formula & space group & functional & result \\
\hline
potassium fluoroselenite & P2$_1$/m & r2SCAN+rVV10 & D$_{calc}$ 3.19 g/cc; decomposition energy (negative if stable) -22 meV/atom; crystal binding energy relative to isolated atoms 3.73 eV per atom \\
Pb$_2$SnGeS$_4$ & Cm & DFT (r2SCAN) & D$_{calc}$ 6.02 g/cc; decomposition energy (negative if stable) 30 meV/atom; crystal binding energy relative to isolated atoms 3.59 eV per atom \\
In6Te2Se7 & P31m & DFT (PBE) & D$_{calc}$ 5.20 g/cc; decomposition energy (negative if stable) 32 meV/atom; crystal binding energy relative to isolated atoms 2.93 eV per atom \\
Na$_4$BaSb$_2$ & R-3m & r2SCAN+rVV10 & D$_{calc}$ 3.61 g/cc; decomposition energy (negative if stable) 13 meV/atom; crystal binding energy relative to isolated atoms 2.53 eV per atom \\
PtCu3 & Pm-3m & DFT (r2SCAN) & D$_{calc}$ 12.81 g/cc; decomposition energy (negative if stable) -21 meV/atom; crystal binding energy relative to isolated atoms 4.50 eV per atom; DOS at E$_F$ 0.39 per eV per atom \\
Ba$_2$Pd$_2$Pb & Immm & DFT (r2SCAN) & D$_{calc}$ 8.01 g/cc; decomposition energy (negative if stable) 67 meV/atom; crystal binding energy relative to isolated atoms 3.66 eV per atom; DOS at E$_F$ 0.54 per eV per atom \\
LiIr & Pm-3m & DFT (r2SCAN) & D$_{calc}$ 13.99 g/cc; crystal binding energy relative to isolated atoms 4.17 eV per atom; DOS at E$_F$ 0.866 per eV per atom \\
Dy4B7N7Cl12 & P3 & r2SCAN+rVV10 & D$_{calc}$ 3.49 g/cc; decomposition energy (negative if stable) 32 meV/atom \\
PbPt2Te3 & P3m1 & DFT (PBE) & D$_{calc}$ 10.17 g/cc; decomposition energy (negative if stable) 38 meV/atom; crystal binding energy relative to isolated atoms 3.87 eV per atom; DOS at E$_F$ 0.39 per eV per atom \\
beta-silver cadmium iodide & I-4 & r2SCAN+rVV10 & D$_{calc}$ 5.45 g/cc; decomposition energy (negative if stable) 18 meV/atom; crystal binding energy relative to isolated atoms 2.37 eV per atom \\
tetragonal B$_{2}$Co$_{4}$ScSi$_{2}$Y & P4/mmm & DFT (r2SCAN) & D$_{calc}$ 5.90 g/cc; decomposition energy (negative if stable) 68 meV/atom; crystal binding energy relative to isolated atoms 5.47 eV per atom; DOS at E$_F$ 0.44 per eV per atom \\
BiCr$_3$Se$_6$ & C2/m & r2SCAN+rVV10 & D$_{calc}$ 5.90 g/cc; crystal binding energy relative to isolated atoms 3.70 eV per atom \\
scandium carbodiimide & C2/m & r2SCAN+D4 & D$_{calc}$ 2.38 g/cc; decomposition energy (negative if stable) 8 meV/atom \\
RbKO & R-3m & r2SCAN+rVV10 & D$_{calc}$ 3.37 g/cc; crystal binding energy relative to isolated atoms 2.70 eV per atom \\
Cs$_2$BiReO$_6$ & P-1 & DFT (r2SCAN) & D$_{calc}$ 5.50 g/cc; decomposition energy (negative if stable) 36 meV/atom; crystal binding energy relative to isolated atoms 4.62 eV per atom \\
Ga$_2$Al$_3$Ge$_4$ & P-3m1 & DFT (r2SCAN) & D$_{calc}$ 5.24 g/cc; decomposition energy (negative if stable) 286 meV/atom; crystal binding energy relative to isolated atoms 3.27 eV per atom; DOS at E$_F$ 0.39 per eV per atom \\